At the DFT (r2SCAN) level, tetragonal NaAlGeO$_{4}$ (space group I$\bar{4}$, tetragonal) (on the lattice of NaGaGeO4) shows a mean nearest-neighbour (NN) spacing of 1.846 Å and a mean Al-site bond distance (CN = 4) of 1.751 Å.
Measurements on unstrained Ta2O5 (amorphous) find a static permittivity of 25. At the DFT (r2SCAN) level, monoclinic Ta$_{2}$O$_{5}$ (space group C2/m, monoclinic) (-2% biaxial strain in the (100) plane) shows a static dielectric constant κ of 25.6.
At the hybrid DFT (HSE06) level, rhombohedral CaNbO$_{3}$ (space group R$\bar{3}$c, rhombohedral) (remark: doubtful: it includes the strain energy of another functional's geometry) shows a formation energy from the elements of -2.82 eV atom⁻¹.
According to DFT (r2SCAN), rhombohedral SrPdCu$_{2}$ (space group R$\bar{3}$m, rhombohedral) (remark: doubtful) has a DOS within ~0.2 eV of E$_{F}$ of 0.366 states/eV per atom.
According to PET-MAD-S 1.6 (machine-learned potential), trigonal Ta$_{4}$W$_{2}$Ti$_{3}$ (space group P$\bar{3}$m1, trigonal) has a formation energy from the elements of -0.04 eV atom⁻¹.
According to hybrid DFT (HSE06), monoclinic PbB$_{2}$SeS$_{3}$ (space group C2, monoclinic) (remark: doubtful: it includes the strain energy of another functional's geometry) has a formation energy referenced to the I422 phases of PbB$_{2}$Se$_{4}$ and PbB$_{2}$S$_{4}$ of 3.620 meV per atom.
According to DFT (r2SCAN), monoclinic Y$_{2}$ScPt$_{6}$Pd$_{3}$ (space group C2/m, monoclinic) (-0.75% biaxial strain in the (010) plane) has a calculated energy band gap of 0.00 eV.
At the DFT (r2SCAN) level, trigonal GaAl$_{2}$PBi$_{2}$ (space group P3m1, trigonal) (on the lattice of GaAl2PSb2) shows a mean nearest-neighbour (NN) spacing of 2.509 Å and a mean Bi-site bond distance (CN = 4) of 2.643 Å.